DFT results

GGA-PBEsol gives Cd4HgS5 in R3m, #160 a single-crystal elastic constant C13 of 44.29 GPa, a single-crystal elastic constant C33 of 95.38 GPa, a single-crystal elastic constant C44 of 14.78 GPa, a ν (Hill average) of 0.373, a polycrystalline longitudinal sound velocity of 3.954 km/s and a v_t (polycrystal) of 1.782 km/s.
GFN1-xTB (tight binding) predicts that SnSi5C6 in P3m1, #156 has a single-crystal elastic constant C13 of 84.62 GPa, a single-crystal elastic constant C33 of 414.8 GPa and a single-crystal elastic constant C44 of 101.0 GPa.
GGA-PBE predicts that MgZnSe2 in P63mc, #186 has a single-crystal elastic constant C13 of 32.35 GPa, a single-crystal elastic constant C33 of 89.84 GPa, a single-crystal elastic constant C44 of 16.69 GPa, a ν (Hill average) of 0.327, a polycrystalline longitudinal sound velocity of 4.343 km/s and a v_t (polycrystal) of 2.203 km/s.
r2SCAN meta-GGA gives MgHgZnTe3 in P3m1, #156 a single-crystal elastic constant C13 of 26.70 GPa, a single-crystal elastic constant C33 of 71.94 GPa, a single-crystal elastic constant C44 of 13.66 GPa, a ν (Hill average) of 0.331, a polycrystalline longitudinal sound velocity of 3.313 km/s and a v_t (polycrystal) of 1.667 km/s.